Simulation summary

At the r2SCAN level, monoclinic Nb4W3 (Cm, no. 8) shows a plasma energy of 6.48 eV, an RMS Fermi velocity of 6.03 ×10⁵ m/s, a figure of merit ρ0λ of 7.82 ×10⁻¹⁶ Ω m², a smallest principal plasma frequency of 5.63 eV, a maximum plasma frequency of 7.43 eV and a ρλ product along the best axis of 5.91 ×10⁻¹⁶ Ω m².
At the r2SCAN level, K3Sr2RuO6 (C2/m) shows a shortest Ru–O distance of 2.01 angstrom, a shortest Sr–O distance of 2.49 angstrom and a shortest K–O distance of 2.63 angstrom.
According to r2SCAN, rhombohedral La6RuIrPt2 (R3, no. 146) has a plasma energy of 2.13 eV, an RMS Fermi velocity of 2.78 ×10⁵ m/s, a figure of merit ρ0λ of 32.3 ×10⁻¹⁶ Ω m², a smallest principal plasma frequency of 2.13 eV, a maximum plasma frequency of 2.15 eV and a ρλ product along the best axis of 31.8 ×10⁻¹⁶ Ω m².
According to r2SCAN, monoclinic KNaSb2O4 (C2, no. 5) has a shortest Sb–O distance of 1.97 angstrom, a shortest Na–O distance of 2.35 angstrom and a shortest K–O distance of 2.59 angstrom.